Q: What does DFT-r2SCAN give for an O atom (bonded to 2 Ga and 1 Zn at 1.85 to 1.96 Å) in a-GaZnO (Ga:Zn = 1:2) (defect-free, quenched sample 7) (remark: such values missed their lab check; a learned potential made the glass)?
A: The ¹⁷O quadrupolar coupling constant C_Q is 5.25 MHz and the η (EFG) is 0.29.

Q: What does DFT-r2SCAN give for an O atom (bonded to 1 In, 2 Ga and 1 Zn; 3.22 Å from the defect) at an O vacancy holding two H (charge 0; as two H on metals; the missing O was bonded to 2 Ga and 1 Zn; nearest metals Ga at 1.7 Å, Zn at 2.6 Å, Ga at 2.6 Å, Ga at 3.1 Å and Ga at 3.1 Å) in a-InGaZnO (In:Ga:Zn = 1:2:1) (remark: such values missed their lab check; a learned potential made the glass; includes a lasting rearrangement of the glass; the sign means little, as η is near 1)?
A: The ¹⁷O quadrupolar coupling constant C_Q is 0.92 MHz and the η (EFG) is 0.99.

Task: estimate the LAK on r²SCAN geometries result for an O atom (neighbours Ga at 1.87 Å (which has 4 O), Ga at 1.88 Å (5 O), Ga at 1.89 Å (4 O); 2.45 Å from the defect) at an O vacancy (charge 0; the missing O was bonded to 2 Ga and 1 Zn; nearest metals Ga at 1.3 Å, Zn at 1.8 Å, Ga at 2.4 Å, Ga at 2.9 Å and Zn at 3.5 Å) in amorphous Ga-Zn oxide (Ga:Zn = 5:1) (remark: such values missed their lab check; a learned potential made the glass).
Answer: ¹⁷O quadrupolar coupling constant C_Q 4.83 MHz and η (EFG) 0.54

Q: What does DFT-r2SCAN give for an O atom (neighbours Zn at 1.93 Å (which has 4 O), Zn at 1.97 Å (4 O), Zn at 1.98 Å (4 O), In at 2.40 Å (5 O); 3.06 Å from the defect) at an O vacancy (charge 0; the missing O was bonded to 3 In and 1 Zn; nearest metals Zn at 1.7 Å, In at 2.0 Å, In at 2.2 Å, In at 2.8 Å and Zn at 3.0 Å) in a-InGaZnO (In:Ga:Zn = 5:1:3) (remark: such values missed their lab check; a learned potential made the glass; it may ionize in a larger cell)?
A: The ¹⁷O quadrupolar coupling constant C_Q is 5.34 MHz and the η (EFG) is 0.49.

Q: What does DFT-r2SCAN give for an O atom (bonded to 3 In; 3.42 Å from the defect) at interstitial H (charge -1; as a hydroxyl; nearest metals Ga at 2.4 Å, In at 2.7 Å, Ga at 2.8 Å, Ga at 3.0 Å and Ga at 3.0 Å) in a-InGaZnO (In:Ga:Zn = 3:2:1) (remark: such values missed their lab check; a learned potential made the glass; metals trap two of the electrons, and in HSE06 such forms are almost never as stable as charge +1)?
A: The ¹⁷O quadrupolar coupling constant C_Q is 5.98 MHz and the η (EFG) is 0.21.

Q: What does HSE06 on r²SCAN geometries give for an O atom (bonded to 2 Ga and 2 Zn; 2.76 Å from the defect) at interstitial H (charge -1; as H on metal; nearest metals Ga at 1.5 Å, Zn at 2.4 Å, Ga at 2.5 Å, Ga at 2.9 Å and Ga at 3.3 Å) in amorphous Ga-Zn oxide (Ga:Zn = 2:1) (remark: such values missed their lab check; a learned potential made the glass; usually not the lowest form at this charge)?
A: The ¹⁷O quadrupolar coupling constant C_Q is 2.55 MHz.

Task: estimate the DFT-r2SCAN result for an O atom (bonded to 1 In and 2 Ga; 2.61 Å from the defect) at interstitial H (charge -1; as H on metal; nearest metals Ga at 1.6 Å, In at 2.1 Å, Ga at 3.0 Å, Ga at 3.0 Å and Ga at 3.3 Å) in a-InGaO (In:Ga = 1:5) (remark: such values missed their lab check; a learned potential made the glass; usually not the lowest form at this charge).
Answer: ¹⁷O quadrupolar coupling constant C_Q 4.04 MHz and η (EFG) 0.20

Task: estimate the DFT-r2SCAN result for an O atom (bonded to 1 Ga and 3 Zn at 1.86 to 2.09 Å) in amorphous In-Ga-Zn oxide (In:Ga:Zn = 1:3:6) (defect-free, quenched sample 8) (remark: such values missed their lab check; a learned potential made the glass).
Answer: ¹⁷O quadrupolar coupling constant C_Q -3.04 MHz and η (EFG) 0.22